First-principles data

Sr(O2)2 (space group Immm)
functional: r2SCAN
enthalpy of formation: -1.11 eV/atom